In4AlP2As3 [R3m]
functional: mTASK
calculated band gap: 1.48 eV

LiCdP [R-3m]
functional: r2SCAN
calculated band gap: 1.39 eV
observed: LiCdP (half-Heusler, F-43m): band gap 1.3 eV

PdSrH2 [R-3m], in the BaPdH2 lattice
functional: M06-2X
calculated band gap: 3.64 eV

SnInAu [P42/mmc]
functional: PBEsol
calculated band gap: 0.00 eV

MoSbAs [C2/m]
functional: HSE06
calculated band gap: 0.00 eV

BiZnTe [Pmn21], in the NiBiTe lattice
functional: r2SCAN
calculated band gap: 0.00 eV

ordered WSi0.5Ge0.5 [P2/m]
functional: LDA (VWN)
calculated band gap: 0.00 eV

Cu2AgAsSe4 [I-42m]
functional: HSE06
remark: doubtful
calculated band gap: 0.38 eV

YAg2CsCl6 [R-3]
functional: TM
calculated band gap: 3.30 eV

WTa2CB2 [Amm2]
functional: SCAN
calculated band gap: 0.00 eV

ordered GeS1.5Te0.5 [Pm]
functional: HSE06+D3(BJ)
calculated band gap: 0.00 eV

Sc3AsS2Se4 [Cm], uniaxial [010] strain of +2.25%
functional: HSE03
calculated band gap: 1.32 eV

ZrSn3O8 [I-42m]
functional: LDA
calculated band gap: 1.89 eV

rutile-type OsO2, +3.6% [110]/[001] shear strain
functional: r²SCAN+SOC
calculated band gap: 0.00 eV

Zn2AgLi [Fm-3m]
functional: HSE06
calculated band gap: 0.00 eV

Sr3CaSO3 [Pm-3m]
functional: DD-RSH-CAM
calculated band gap: 5.33 eV

InAl2AsBi2 [P3m1], in the InAl2AsSb2 lattice
functional: r2SCAN
calculated band gap: 0.00 eV

AlInMn [Pmmm]
functional: HSE06
calculated band gap: 0.00 eV

C15 Cr2Nb, uniaxial [001] strain of -1.6%
functional: HISS+SOC
calculated band gap: 0.00 eV

AuK3S2 [R-3c]
functional: PBEsol
calculated band gap: 2.49 eV

Li3LaBi2 [P-3m1]
functional: HSE06
calculated band gap: 0.30 eV

GeS2 [Fdd2], +1.5% shear strain between [001] and [010]
functional: PBE0
calculated band gap: 4.33 eV
observed: unstrained GeS2 (amorphous): optical gap 3.07 eV (298 K, Tauc gap)

Ga3AuMg3Ge2 [P-62m]
functional: HSE06
calculated band gap: 0.00 eV

TiGe2O6 [P-31m], in the TiSn2O6 lattice
functional: TM
calculated band gap: 1.43 eV